First-principles data

Compound  Case  Theory  Remark  O 1s binding energy shift without final-state effects, relative to the O average in the defect-free film [eV]  Initial-state oxygen 1s core-electron binding energy minus that of the same atom without the defect [eV]
a-InGaZnO4 at a low density of 4.75 g/cm³  O atom (bonded to 2 Ga; to 1 In and 2 Ga without the defect; 2.48 Å from the defect) at an O vacancy (charge +2; the missing O was bonded to 1 In and 1 Ga; nearest metals In at 2.4 Å, Ga at 2.5 Å, In at 3.0 Å, Ga at 3.3 Å and Zn at 3.3 Å)  r2SCAN  not checked against measurements; a learned potential made the glass; includes a lasting rearrangement of the glass; without the cell's charged background, about 0.2 eV higher per unit of positive charge; with the core hole its sign may differ  0.30  -0.01